Relaxed structures from a DFT study of Si on Hf's site near the interface of amorphous HfO2 on amorphous In3GaZn2O8

They can include metastable forms and reference structures, such as a clean host or a free molecule. Learned potentials proposed many of the starting structures, and made any amorphous part.

A periodic cell (Ga10Hf39In30O160SiZn20, charge +1, net moment 1 μB), relaxed in r2SCAN:
260
Lattice="11 0 0 0 11 0 0 0 26.6804" pbc="T T T"
O 4.368 5.745 0.322
In 1.735 9.243 0.266
O 5.073 0.024 0.521
Ga 0.846 4.077 0.746
O 3.493 8.262 0.716
O 10.516 5.388 0.919
In 9.643 1.827 0.951
Zn 5.054 1.887 1.087
O 0.423 7.775 1.127
O 7.015 5.299 1.415
Zn 6.911 7.385 1.413
O 7.425 9.656 1.467
O 8.861 7.341 1.576
In 9.61 9.394 1.792
O 0.582 2.604 1.915
O 0.691 10.215 1.897
In 1.886 0.95 1.956
O 1.948 5.052 1.981
In 4.867 9.508 1.95
In 3.658 6.511 2.097
Zn 7.207 0.428 2.231
In 8.884 5.265 2.34
O 3.562 2.161 2.418
Zn 5.92 4.128 2.436
Ga 0.734 6.448 2.415
O 9.218 0.415 2.49
O 6.423 2.281 2.504
O 9.136 3.201 2.778
O 5.393 7.61 2.754
O 3.12 10.406 2.921
Zn 3.016 3.801 3.29
O 2.118 7.339 3.301
O 4.595 5.021 3.463
O 5.78 10.716 3.53
O 10.499 5.926 3.675
In 1.522 9.251 3.695
Zn 4.226 0.851 3.825
O 10.245 9.093 3.89
Zn 7.734 2.408 3.963
In 10.97 3.379 3.987
O 7.874 5.628 4.242
O 0.653 1.29 4.285
In 9.922 0.126 4.529
In 5.752 6.58 4.653
In 9.226 7.383 4.674
O 1.83 3.952 4.779
O 7.261 8.086 4.928
O 7.983 0.69 4.977
In 6.61 9.948 5.317
O 3.457 1.364 5.466
O 7.036 3.091 5.679
O 9.775 3.66 5.663
O 3.82 6.92 5.681
Ga 8.08 4.647 5.843
O 1.814 9.31 5.752
In 1.496 1.211 6.243
In 2.567 5.29 6.181
O 4.703 9.728 6.319
O 6.268 5.483 6.36
O 10.622 0.069 6.546
Ga 3.32 8.482 6.508
O 9.889 7.955 6.558
Zn 5.471 3.591 6.795
Ga 4.212 0.434 6.873
In 7.585 1.428 6.991
Zn 0.293 9.212 6.982
O 7.382 10.361 7.229
O 5.51 1.601 7.421
O 3.784 4.185 7.411
O 8.777 5.338 7.438
O 0.962 5.555 7.449
In 10.508 3.979 7.706
O 2.695 0.341 7.891
Ga 9.108 7.077 7.929
O 0.807 2.286 7.955
O 9.021 2.334 8.119
Zn 6.384 6.051 8.177
O 2.78 8.109 8.244
In 10.264 0.598 8.599
O 7.502 7.551 8.745
O 6.304 4.083 8.764
Zn 1.379 6.736 8.944
O 0.45 9.785 8.881
In 6.96 9.64 9.1
O 10.362 7.01 9.294
Zn 5.319 1.294 9.431
Zn 2.076 1.965 9.399
In 4.286 4.462 9.446
In 2.609 9.829 9.491
O 4.89 10.37 9.614
O 7.197 1.232 9.718
O 8.99 10.025 9.746
In 7.928 3.349 9.81
O 9.941 4.238 9.833
O 5.231 6.414 9.811
O 3.942 2.487 9.951
O 2.582 5.577 10.048
Ga 10.456 8.801 10.254
O 10.306 1.204 10.572
O 1.305 7.954 10.617
O 2.284 0.468 10.738
Ga 9.7 5.896 10.813
In 3.673 7.168 11.018
In 6.903 7.054 11.103
O 1.506 2.881 11.192
O 7.908 5.257 11.221
O 6.578 9.096 11.152
In 8.402 0.553 11.266
O 9.107 7.659 11.331
O 3.431 9.144 11.6
Ga 5.069 10.09 11.61
In 10.453 3.018 11.688
Zn 0.721 0.384 11.827
O 8.342 2.702 11.879
In 1.91 4.742 11.927
In 3.554 1.936 12.002
O 10.891 9.621 12.051
O 5.418 0.862 12.248
O 10.784 5.213 12.191
O 3.895 4.058 12.286
O 5.282 6.834 12.554
O 2.569 6.507 12.788
In 1.44 8.293 12.803
Zn 7.81 4.266 12.999
In 9.133 8.762 13.114
O 8.082 10.646 13.065
O 10.8 1.466 13.179
Ga 4.548 5.345 13.437
O 2.605 0.915 13.591
O 5.194 9.808 13.667
O 10.736 7.528 13.832
O 6.12 4.413 13.915
O 1.211 3.938 13.977
O 7.664 7.7 14.078
Zn 5.758 7.972 14.103
Hf 6.362 0.381 14.223
O 9.162 4.625 14.411
Hf 0.038 5.634 14.367
Zn 3.39 10.259 14.379
Zn 9.809 0.644 14.712
Hf 1.201 2.043 14.659
O 2.398 8.51 14.776
O 5.267 1.937 15.101
O 4.002 5.802 15.158
O 0.502 10.819 15.341
O 8.081 0.479 15.405
Zn 8.296 6.671 15.536
O 10.461 2.357 15.671
O 1.603 6.237 15.72
Si 3.14 7.19 15.692
Hf 5.87 3.904 15.839
O 4.699 8.056 15.777
O 5.849 10.726 16.146
O 2.485 2.323 16.197
O 10.089 5.952 16.212
O 3.123 10.684 16.291
O 7.511 2.866 16.369
Hf 9.341 3.863 16.394
O 6.909 5.52 16.412
Hf 1.373 9.722 16.694
Hf 4.353 1.178 16.82
O 7.699 7.966 17.026
Hf 5.847 8.926 17.202
Hf 7.84 0.939 17.33
O 4.571 3.45 17.325
O 2.646 7.749 17.289
O 10.879 8.278 17.396
O 0.253 4.14 17.505
Hf 0.737 6.397 17.613
O 9.544 10.704 17.64
Hf 2.138 3.319 17.88
O 9.29 2.113 18.22
O 8.718 4.688 18.154
O 5.976 1.305 18.264
Hf 9.099 8.823 18.32
Hf 7.139 6.037 18.364
O 5.411 7.406 18.483
O 4.556 9.909 18.526
O 7.284 10.071 18.509
O 1.329 10.684 18.469
O 3.412 1.842 18.656
O 2.246 5.187 18.704
O 0.948 2.175 19.093
Hf 10.537 0.592 19.218
O 6.052 4.773 19.297
Hf 5.269 2.987 19.44
Hf 10.134 3.711 19.399
Hf 3.702 8.155 19.419
O 10.747 5.874 19.481
O 8.421 7.215 19.485
O 1.576 7.738 19.73
O 10.067 9.511 19.98
Hf 5.957 10.722 20.035
Hf 2.544 0.682 20.099
O 6.865 2.399 20.482
Hf 1.588 5.791 20.623
O 4.559 1.046 20.723
O 9.873 1.976 20.679
O 8.75 4.506 20.679
O 3.697 6.563 20.659
O 2.768 9.727 20.745
O 5.132 9.054 20.919
O 0.675 0.205 20.998
O 0.528 4.013 21.035
O 4.337 3.694 21.134
Hf 9.355 6.343 21.129
Hf 0.75 9.085 21.18
O 7.38 10.656 21.388
O 2.337 1.943 21.713
O 0.156 6.994 21.858
Hf 7.548 3.465 21.958
Hf 0.349 2.163 22.077
O 8.08 7.601 22.081
Hf 4.445 5.491 22.235
O 6.462 5.184 22.369
O 2.302 5.642 22.527
Hf 3.944 9.147 22.607
Hf 4.188 2.154 22.655
Hf 8.253 9.513 22.658
O 2.004 8.569 22.82
O 10.268 9.401 22.786
O 4.225 0.047 23.118
O 8.913 5.356 23.053
O 6.235 2.354 23.23
O 8.944 2.603 23.256
O 4.842 7.37 23.27
O 4.07 4.047 23.628
O 0.634 0.678 23.718
O 0.472 3.26 23.814
Hf 7.306 6.572 23.788
Hf 1.385 6.866 23.816
O 8.648 10.907 24.249
O 7.317 8.632 24.258
Hf 9.754 4.211 24.539
O 3.243 1.843 24.567
Hf 7.561 1.696 24.658
Hf 10.546 10.249 24.684
O 6.162 0.185 24.922
O 10.971 5.907 24.906
O 3.786 9.202 24.85
O 5.794 5.791 24.987
O 2.837 6.3 25.041
O 0.614 8.5 25.237
Hf 4.153 0.125 25.267
Hf 1.197 1.898 25.264
O 8.067 3.5 25.468
O 8.449 6.235 25.474
Hf 3.875 4.311 25.599
Hf 4.522 7.376 25.578
Hf 7.316 9.883 26.062
O 10.866 0.57 26.195
O 10.619 3.124 26.196
O 9.319 9.144 26.216
O 2.191 3.504 26.296
Zn 6.785 4.672 26.292
O 5.311 3.155 26.362
Hf 10.059 7.108 26.353
O 2.401 0.301 26.505
O 6.067 8.292 26.548
O 7.955 0.958 26.635

A periodic cell (Ga10Hf39In30O160SiZn20, charge +2), relaxed in r2SCAN:
260
Lattice="11 0 0 0 11 0 0 0 26.6804" pbc="T T T"
O 4.368 5.747 0.323
In 1.73 9.247 0.268
O 5.071 0.031 0.53
Ga 0.846 4.083 0.746
O 3.487 8.264 0.715
O 10.512 5.393 0.917
In 9.647 1.829 0.953
Zn 5.03 1.899 1.085
O 0.406 7.786 1.135
O 7.014 5.316 1.415
Zn 6.914 7.402 1.43
O 7.427 9.636 1.471
O 8.855 7.344 1.586
In 9.627 9.39 1.791
O 0.579 2.611 1.919
O 0.694 10.22 1.904
In 1.882 0.956 1.969
O 1.945 5.059 1.982
In 4.844 9.511 1.953
In 3.655 6.512 2.096
Zn 7.192 0.441 2.157
In 8.884 5.261 2.343
O 3.558 2.166 2.425
Zn 5.919 4.134 2.424
Ga 0.73 6.454 2.418
O 9.2 0.406 2.481
O 6.423 2.285 2.494
O 9.13 3.197 2.78
O 5.388 7.617 2.755
O 3.119 10.413 2.935
Zn 3.014 3.808 3.292
O 2.116 7.346 3.3
O 4.598 5.022 3.46
O 5.79 10.731 3.503
O 10.493 5.927 3.675
In 1.521 9.256 3.706
Zn 4.231 0.857 3.829
O 10.244 9.095 3.893
Zn 7.722 2.397 3.959
In 10.969 3.378 3.988
O 7.871 5.627 4.246
O 0.65 1.284 4.279
In 9.915 0.126 4.527
In 5.749 6.579 4.653
In 9.221 7.385 4.676
O 1.828 3.951 4.78
O 7.255 8.087 4.926
O 7.98 0.693 4.979
In 6.609 9.954 5.302
O 3.457 1.365 5.47
O 7.038 3.089 5.684
O 9.774 3.651 5.665
O 3.821 6.92 5.678
Ga 8.088 4.643 5.841
O 1.817 9.321 5.762
In 1.494 1.205 6.241
In 2.569 5.289 6.18
O 4.702 9.739 6.305
O 6.262 5.473 6.362
O 10.62 0.071 6.545
Ga 3.326 8.485 6.507
O 9.888 7.954 6.558
Zn 5.478 3.591 6.79
Ga 4.214 0.438 6.878
In 7.593 1.424 6.996
Zn 0.289 9.211 6.982
O 7.374 10.362 7.222
O 5.513 1.609 7.422
O 3.793 4.179 7.405
O 8.777 5.336 7.436
O 0.969 5.546 7.451
In 10.513 3.979 7.708
O 2.701 0.352 7.909
Ga 9.111 7.075 7.931
O 0.812 2.282 7.957
O 9.028 2.332 8.125
Zn 6.385 6.052 8.177
O 2.796 8.109 8.243
In 10.273 0.596 8.602
O 7.502 7.551 8.743
O 6.305 4.082 8.761
Zn 1.389 6.738 8.944
O 0.458 9.785 8.879
In 6.97 9.638 9.096
O 10.361 7.009 9.294
Zn 5.328 1.293 9.433
Zn 2.091 1.945 9.39
In 4.29 4.458 9.444
In 2.606 9.812 9.501
O 4.902 10.37 9.612
O 7.206 1.23 9.712
O 9 10.026 9.743
In 7.93 3.355 9.811
O 9.945 4.237 9.832
O 5.239 6.413 9.812
O 3.948 2.481 9.954
O 2.593 5.565 10.05
Ga 10.473 8.797 10.258
O 10.318 1.197 10.581
O 1.313 7.963 10.623
O 2.284 0.463 10.742
Ga 9.707 5.899 10.809
In 3.672 7.167 11.011
In 6.907 7.056 11.1
O 1.514 2.864 11.188
O 7.914 5.258 11.222
O 6.598 9.105 11.155
In 8.408 0.55 11.265
O 9.112 7.66 11.334
O 3.448 9.148 11.594
Ga 5.082 10.089 11.607
In 10.453 3.021 11.679
Zn 0.729 0.383 11.843
O 8.342 2.7 11.876
In 1.915 4.734 11.922
In 3.57 1.937 12.008
O 10.887 9.632 12.067
O 5.428 0.863 12.247
O 10.794 5.208 12.185
O 3.895 4.049 12.298
O 5.286 6.837 12.551
O 2.583 6.496 12.788
In 1.435 8.281 12.79
Zn 7.806 4.266 12.996
In 9.138 8.762 13.115
O 8.097 10.658 13.077
O 10.79 1.471 13.18
Ga 4.544 5.352 13.433
O 2.596 0.903 13.576
O 5.198 9.811 13.665
O 10.737 7.512 13.826
O 6.117 4.421 13.919
O 1.209 3.923 13.97
O 7.666 7.708 14.084
Zn 5.761 7.975 14.098
Hf 6.362 0.384 14.225
O 9.166 4.614 14.409
Hf 0.037 5.622 14.364
Zn 3.39 10.248 14.373
Zn 9.791 0.64 14.694
Hf 1.207 2.026 14.66
O 2.391 8.509 14.767
O 5.265 1.939 15.101
O 3.998 5.808 15.162
O 0.497 10.835 15.34
O 8.075 0.476 15.416
Zn 8.298 6.68 15.54
O 10.447 2.352 15.659
O 1.603 6.23 15.716
Si 3.13 7.198 15.689
Hf 5.867 3.905 15.842
O 4.693 8.055 15.771
O 5.839 10.724 16.144
O 2.48 2.321 16.195
O 10.084 5.951 16.216
O 3.117 10.684 16.282
O 7.507 2.868 16.376
Hf 9.334 3.864 16.394
O 6.915 5.518 16.411
Hf 1.365 9.729 16.694
Hf 4.35 1.175 16.82
O 7.693 7.967 17.029
Hf 5.842 8.931 17.2
Hf 7.838 0.942 17.338
O 4.563 3.452 17.325
O 2.636 7.756 17.283
O 10.874 8.282 17.392
O 0.252 4.133 17.496
Hf 0.736 6.402 17.613
O 9.542 10.71 17.648
Hf 2.141 3.321 17.879
O 9.295 2.123 18.213
O 8.72 4.694 18.159
O 5.973 1.303 18.264
Hf 9.096 8.826 18.323
Hf 7.125 6.055 18.361
O 5.405 7.403 18.478
O 4.551 9.908 18.524
O 7.279 10.071 18.508
O 1.327 10.687 18.468
O 3.41 1.839 18.654
O 2.24 5.19 18.7
O 0.949 2.178 19.095
Hf 10.539 0.592 19.224
O 6.062 4.764 19.288
Hf 5.265 2.981 19.441
Hf 10.146 3.709 19.403
Hf 3.695 8.157 19.421
O 10.745 5.873 19.474
O 8.419 7.214 19.485
O 1.573 7.738 19.727
O 10.066 9.511 19.981
Hf 5.954 10.716 20.036
Hf 2.545 0.681 20.101
O 6.866 2.401 20.481
Hf 1.589 5.792 20.624
O 4.561 1.046 20.723
O 9.875 1.977 20.681
O 8.755 4.501 20.678
O 3.694 6.559 20.654
O 2.767 9.725 20.744
O 5.129 9.05 20.918
O 0.677 0.204 21
O 0.532 4.014 21.035
O 4.338 3.694 21.131
Hf 9.352 6.341 21.128
Hf 0.749 9.085 21.183
O 7.38 10.656 21.386
O 2.339 1.943 21.715
O 0.154 6.993 21.855
Hf 7.551 3.465 21.96
Hf 0.353 2.161 22.081
O 8.082 7.601 22.082
Hf 4.443 5.491 22.235
O 6.461 5.183 22.365
O 2.302 5.642 22.527
Hf 3.943 9.146 22.61
Hf 4.188 2.154 22.657
Hf 8.252 9.515 22.657
O 2.003 8.568 22.821
O 10.266 9.405 22.788
O 4.225 0.048 23.12
O 8.908 5.349 23.053
O 6.237 2.354 23.235
O 8.938 2.601 23.266
O 4.842 7.368 23.27
O 4.07 4.046 23.627
O 0.634 0.678 23.722
O 0.47 3.259 23.816
Hf 7.302 6.569 23.783
Hf 1.385 6.865 23.816
O 7.311 8.631 24.255
O 8.641 10.905 24.261
Hf 9.753 4.206 24.542
O 3.244 1.844 24.57
Hf 7.553 1.699 24.666
Hf 10.545 10.249 24.685
O 6.16 0.184 24.928
O 10.969 5.906 24.903
O 3.787 9.201 24.851
O 5.792 5.79 24.985
O 2.838 6.299 25.041
O 0.613 8.498 25.239
Hf 4.15 0.124 25.27
Hf 1.198 1.898 25.268
O 8.072 3.491 25.489
O 8.446 6.234 25.472
Hf 3.875 4.312 25.598
Hf 4.52 7.375 25.578
Hf 7.318 9.87 26.044
O 10.861 0.57 26.2
O 10.622 3.125 26.199
O 9.318 9.14 26.217
O 2.192 3.504 26.3
Zn 6.791 4.682 26.291
Hf 10.059 7.104 26.347
O 5.316 3.159 26.362
O 2.399 0.302 26.51
O 6.07 8.292 26.552
O 7.94 0.943 26.664

A periodic cell (Ga10Hf39In30O160SiZn20, charge -1, net moment 1 μB), relaxed in r2SCAN:
260
Lattice="11 0 0 0 11 0 0 0 26.6804" pbc="T T T"
O 4.363 5.734 0.303
In 1.742 9.244 0.272
O 5.084 -0.001 0.493
Ga 0.836 4.074 0.737
O 3.504 8.254 0.694
In 9.627 1.825 0.949
O 10.496 5.373 0.881
Zn 5.073 1.864 1.09
O 0.439 7.747 1.1
O 7.011 5.286 1.402
Zn 6.91 7.374 1.407
O 8.861 7.335 1.53
O 7.421 9.663 1.458
In 9.611 9.379 1.794
O 0.572 2.599 1.89
O 0.693 10.192 1.886
In 1.859 0.945 2.018
O 1.947 5.049 1.96
In 4.864 9.506 1.956
In 3.668 6.496 2.089
Zn 7.226 0.394 2.333
In 8.887 5.264 2.331
O 3.567 2.146 2.408
Ga 0.746 6.447 2.413
O 9.232 0.399 2.477
O 6.437 2.26 2.493
Zn 5.948 4.111 2.469
O 9.135 3.194 2.745
O 5.397 7.601 2.732
O 3.121 10.393 2.92
Zn 3.027 3.789 3.287
O 2.132 7.34 3.282
O 4.598 5.014 3.447
O 5.771 10.693 3.546
O 10.504 5.917 3.656
In 1.527 9.242 3.722
Zn 4.231 0.847 3.832
O 10.253 9.068 3.882
Zn 7.758 2.43 3.967
In 10.964 3.373 3.99
O 7.873 5.615 4.221
O 0.681 1.267 4.252
In 9.935 0.108 4.531
In 5.749 6.583 4.657
In 9.232 7.366 4.699
O 1.832 3.936 4.762
O 7.987 0.682 4.949
O 7.268 8.089 4.884
In 6.626 9.936 5.346
O 3.466 1.346 5.473
O 9.748 3.642 5.648
O 7.014 3.093 5.657
O 3.817 6.912 5.672
Ga 8.055 4.653 5.849
O 1.828 9.287 5.776
In 1.505 1.215 6.248
In 2.547 5.281 6.182
O 4.722 9.715 6.343
O 6.286 5.507 6.356
O 10.64 0.071 6.538
Ga 3.34 8.464 6.533
O 9.872 7.972 6.578
Zn 5.453 3.589 6.794
Ga 4.219 0.421 6.889
In 7.583 1.442 6.963
Zn 0.298 9.206 6.992
O 7.428 10.368 7.239
O 5.519 1.581 7.434
O 3.759 4.17 7.407
O 8.785 5.34 7.437
O 0.934 5.546 7.42
In 10.509 3.982 7.694
O 2.701 0.336 7.905
O 0.802 2.278 7.963
Ga 9.112 7.075 7.954
O 9.012 2.335 8.117
Zn 6.369 6.066 8.171
O 2.824 8.101 8.271
In 10.252 0.593 8.592
O 6.3 4.093 8.764
O 7.498 7.558 8.763
Zn 1.405 6.735 8.915
O 0.45 9.789 8.882
In 6.975 9.652 9.11
O 10.363 7.013 9.315
Zn 5.321 1.297 9.43
Zn 2.085 1.958 9.398
In 4.278 4.469 9.424
In 2.594 9.815 9.518
O 4.904 10.367 9.634
O 7.196 1.238 9.752
In 7.922 3.348 9.809
O 9.937 4.236 9.841
O 5.222 6.433 9.813
O 9.003 10.023 9.764
O 3.946 2.492 9.964
O 2.596 5.564 10.063
Ga 10.49 8.791 10.273
O 10.307 1.214 10.566
O 1.345 8.012 10.652
O 2.292 0.462 10.754
Ga 9.702 5.901 10.811
In 3.644 7.188 11.006
In 6.898 7.06 11.077
O 1.506 2.878 11.211
O 7.902 5.258 11.222
O 6.613 9.113 11.185
In 8.417 0.548 11.273
O 9.101 7.65 11.353
Ga 5.091 10.099 11.607
In 10.453 3.027 11.672
O 3.474 9.152 11.673
Zn 0.709 0.383 11.812
O 8.347 2.705 11.898
In 1.916 4.747 11.921
In 3.542 1.929 12.004
O 10.842 9.648 12.084
O 10.786 5.221 12.202
O 5.416 0.867 12.278
O 3.877 4.034 12.346
O 5.286 6.834 12.556
O 2.577 6.502 12.819
In 1.44 8.313 12.787
Zn 7.803 4.275 12.99
In 9.128 8.772 13.112
O 8.087 10.678 13.092
O 10.809 1.48 13.178
Ga 4.527 5.36 13.438
O 2.611 0.92 13.616
O 5.22 9.817 13.707
O 10.748 7.541 13.847
O 6.119 4.434 13.923
O 1.212 3.952 14.003
O 7.671 7.737 14.119
Zn 5.763 7.972 14.089
Hf 6.37 0.393 14.218
O 9.152 4.655 14.419
Hf 0.047 5.649 14.361
Zn 3.397 10.255 14.36
Hf 1.195 2.056 14.649
Zn 9.802 0.649 14.678
O 2.395 8.517 14.805
O 5.269 1.952 15.116
O 4.015 5.8 15.185
O 8.088 0.5 15.416
O 0.49 10.822 15.351
Zn 8.307 6.661 15.529
O 10.456 2.362 15.673
O 1.614 6.242 15.733
Si 3.149 7.192 15.704
Hf 5.859 3.921 15.836
O 4.705 8.059 15.782
O 2.482 2.32 16.202
O 10.102 5.957 16.22
O 5.868 10.747 16.171
O 3.134 10.686 16.288
O 7.506 2.885 16.378
Hf 9.345 3.866 16.383
O 6.906 5.533 16.416
Hf 1.383 9.725 16.672
Hf 4.355 1.183 16.817
O 7.705 7.967 17.035
Hf 5.856 8.933 17.194
Hf 7.836 0.947 17.329
O 4.558 3.463 17.331
O 2.666 7.742 17.31
O 10.888 8.284 17.397
O 0.259 4.142 17.509
Hf 0.741 6.399 17.612
O 9.541 10.708 17.642
Hf 2.146 3.321 17.876
O 8.724 4.693 18.148
O 9.292 2.115 18.223
O 5.974 1.314 18.271
Hf 9.105 8.826 18.315
Hf 7.148 6.044 18.361
O 5.42 7.416 18.486
O 4.559 9.912 18.526
O 7.288 10.075 18.515
O 1.333 10.684 18.464
O 3.414 1.845 18.657
O 2.251 5.19 18.706
O 0.953 2.175 19.089
Hf 10.543 0.593 19.21
O 6.051 4.783 19.29
Hf 5.269 2.996 19.437
Hf 10.138 3.71 19.391
Hf 3.701 8.156 19.403
O 10.75 5.874 19.48
O 8.432 7.218 19.484
O 1.573 7.737 19.729
O 10.068 9.514 19.979
Hf 5.959 10.725 20.03
Hf 2.546 0.681 20.093
O 6.868 2.416 20.478
Hf 1.589 5.79 20.619
O 4.562 1.05 20.72
O 9.879 1.973 20.675
O 8.75 4.505 20.664
O 3.699 6.57 20.653
O 2.774 9.725 20.734
O 5.141 9.06 20.918
O 0.68 0.202 20.993
O 0.528 4.014 21.031
O 4.328 3.7 21.123
Hf 9.36 6.337 21.126
Hf 0.754 9.086 21.175
O 7.384 10.664 21.382
O 2.337 1.944 21.705
O 0.158 6.993 21.855
Hf 7.555 3.475 21.958
Hf 0.349 2.161 22.079
O 8.087 7.597 22.072
Hf 4.444 5.496 22.23
O 6.46 5.188 22.356
O 2.303 5.643 22.519
Hf 4.189 2.156 22.649
Hf 3.951 9.145 22.601
Hf 8.26 9.512 22.645
O 2.01 8.569 22.809
O 10.276 9.395 22.776
O 8.907 5.343 23.035
O 4.215 0.049 23.105
O 6.234 2.357 23.211
O 8.954 2.6 23.241
O 4.853 7.366 23.257
O 4.071 4.048 23.616
O 0.634 0.678 23.711
O 0.476 3.26 23.804
Hf 7.304 6.575 23.783
Hf 1.386 6.87 23.813
O 7.319 8.637 24.238
O 8.657 10.909 24.218
Hf 9.756 4.209 24.534
Hf 7.566 1.687 24.641
O 3.246 1.848 24.556
Hf 10.545 10.243 24.683
O 3.803 9.197 24.832
O 6.162 0.183 24.894
O 10.972 5.905 24.885
O 5.796 5.782 24.975
O 2.841 6.3 25.021
O 0.62 8.498 25.224
Hf 4.15 0.123 25.26
Hf 1.196 1.885 25.269
O 8.052 3.506 25.435
O 8.455 6.232 25.444
Hf 3.873 4.298 25.59
Hf 4.527 7.372 25.578
Hf 7.31 9.893 26.064
O 10.864 0.557 26.186
O 10.608 3.106 26.173
O 9.313 9.143 26.194
O 5.3 3.131 26.344
O 2.176 3.512 26.272
Zn 6.769 4.651 26.291
Hf 10.058 7.107 26.342
O 2.401 0.3 26.484
O 6.087 8.273 26.521
O 7.966 0.956 26.59
